First-principles data

Formula  Space group  System  Method  Remark  ²⁷Al C_Q [MHz]
α-Al2O3  R-3c  V_O–V_O, charge -1, spin 1/2, about Ci symmetry, nucleus: Al with 5 O at 1.88 to 1.98 Å, 2.86 Å from the atom with the most spin, mean of 2 alike  PBEsol on HSE06 geometries  the sign means little, as η is near 1  -3.98